Formula; Symmetry; Case; Functional; Remark; Result
RuCoNiAl₃; P4mm, No. 99; -1% biaxial strain in the (110) plane; MACE-MPA-0 (machine-learned potential); without LO-TO splitting; highest Γ-point phonon frequency 358 cm^-1
RhCu; Pm3̄m, No. 221; -; HSE12; -; "electronic density of states near the Fermi level (within about 0.2 eV) 0.394 states/eV per atom; spin polarisation near the Fermi level -66.06 %; arithmetic mean of the Voigt and Reuss shear moduli 68.20 GPa; VRH Young's modulus 183.2 GPa; elastic stiffness coefficient c11 220.1 GPa; elastic stiffness coefficient c12 182.4 GPa"
RbNaZn2P2; P4mm; -; GGA-PBEsol; -; lowest optical phonon frequency at Γ (imaginary shown as negative) 76.76 cm^-1
ZrSi₂N₄; R3m, No. 160; -; PET-OMAD-S+D3(BJ) (machine-learned potential); -; formation enthalpy -1.2 eV per atom
La2Y2Ge2O; I4/mmm; -; r²SCAN; -; calculated bandgap energy 0.0 eV
K₂SCl₆; Fm3̄m, No. 225; -; GGA-PBEsol; -; "hole eff. mass (directional harmonic avg.) 1.857 m₀; arithmetic mean of the Voigt and Reuss shear moduli 8.81 GPa; VRH Young's modulus 22.31 GPa; elastic stiffness coefficient c11 24.62 GPa; elastic stiffness coefficient c12 11.60 GPa"
Li₂AcAlTeSe₂S; P1, No. 1; -; r²SCAN; -; "mean high-frequency relative permittivity 5.833; long-wavelength index of refraction (isotropic average) 2.415"
SiH4; I-43m; -; DD-RSH-CAM; -; calculated direct gap Eg,dir 10.79 eV
Ti₃SiN₂; P6₃/mmc, No. 194; -; optB88-vdW; -; electronic density of states near the Fermi level (within about 0.4 eV) 0.409 states/eV per atom
LaCuAl; P-62m; -; HSE; doubtful: it includes the strain energy of another functional's geometry; formation enthalpy -0.4 eV per atom
In2Al4N3P3; P3m1; -; MACE-MPA-0 (machine-learned potential); -; formation enthalpy -0.5 eV per atom
FrBe₂BO₃F₂; R32, No. 155; -; r²SCAN; -; electron effective mass m* 0.45 m₀